crystal; case; method; remark; ¹⁷O quadrupole coupling C_Q (eQV_zz/h) [MHz]
amorphous InGaZnO4 with a low mass density of 4.75 g cm⁻³; "O atom (bonded to 1 In and 2 Ga; to 1 In, 2 Ga and 1 Zn without the defect; 2.89 Å from the defect) at an O vacancy (charge +2; the missing O was bonded to 2 Ga and 1 Zn; nearest metals Ga at 2.5 Å, Ga at 2.9 Å, Zn at 3.0 Å, Ga at 3.6 Å and In at 3.8 Å)"; LAK on r2SCAN geometries; "such values missed their lab check; a learned potential made the glass"; -3.57